First-principles data

MgO (Fm-3m), Pt on Mg's site, charge -1, spin 1/2, about D4h symmetry, nucleus: Mg with 6 O at 2.09 to 2.13 Å, 2.95 Å from the atom with the most spin, mean of 4 alike by DD-PBE0 on HSE06 geometries (remark: the isotropic part lacks core polarization) -> ²⁵Mg isotropic hyperfine coupling constant 0.63 MHz, b(²⁵Mg) = (A∥ − a)/2 -0.13 MHz